Calculated properties

## F diffusion along the Cu(111)/N-terminated TiN(111) coincidence interface, matched at 4:3 surface cells, rotated by 30°, TiN strained by -2.4% and -2.4%
DFT-PBEsol results
remark: the same calculation in r2SCAN missed its lab check; an idealized interface; some host atoms leave their sites in the lowest form
interstitial fluorine energy relative to the most stable fluorine state there: 1.22 eV